initially bare TiN(100), then modified (N replaced by 3 F: 1.4 per nm²), recoil ejection of Ti from the surface, kick along the outward normal to the Ti atom, which has 4 Ti-N and 1 Ti-F bonds to the surface and lies 2.04 Å below the highest atom, 0.71 nm² cell at 0 K; r²SCAN molecular dynamics (remark: not checked against measurements; the free atom's calculated spin isn't the real one's); estimated outward translational energy of the desorbed Ti atom after a recoil of 9.235 eV 0.26 eV; estimated outward translational energy of the desorbed Ti atom after a recoil of 12.03 eV 3.27 eV